Calculated properties

IrV3Zr2 (space group R-3m, no. 166)
functional: DFT-r2SCAN
formation energy: -0.48 eV per atom

Cd4S3SeTe2Zn2 (space group Cm, no. 8)
functional: PBEsol+D3(BJ)
remark: doubtful: it includes the strain energy of another functional's geometry
formation energy: -0.42 eV per atom

Ag5Au6Cu (space group Immm, no. 71)
functional: PET-OMAD-S (machine-learned potential)
formation energy: -0.04 eV per atom

Br6SrTh (space group Pmma, no. 51)
functional: rVV10
formation energy: -2.19 eV per atom

ZrTiSn (space group P-62m)
functional: PET-MAD-S 1.6 (machine-learned potential)
formation energy: -0.49 eV per atom

FeGeHf (space group P4/nmm, no. 129)
functional: N12
remark: doubtful: it includes the strain energy of another functional's geometry
formation energy: -0.70 eV per atom

PbSSn4Te4 (space group I4/mmm, no. 139)
functional: LAK
formation energy: -0.25 eV per atom

Al4As4CdSe (space group R3m, no. 160)
functional: DFT-HSE06
formation energy: -0.64 eV per atom

Cl6CsI (space group R-3m, no. 166)
functional: PET-OMat-S (machine-learned potential)
formation energy: -0.89 eV per atom

BaMgO2 (space group Pnma, no. 62)
functional: BEEF-vdW
remark: doubtful: it includes the strain energy of another functional's geometry
formation energy: -2.67 eV per atom

V3Mo2Ru (space group Cmmm)
functional: DFT-r2SCAN
formation energy: -0.26 eV per atom

Cs2S4SrZn2 (space group C2/m, no. 12)
functional: DFT-HSE06
formation energy: -1.39 eV per atom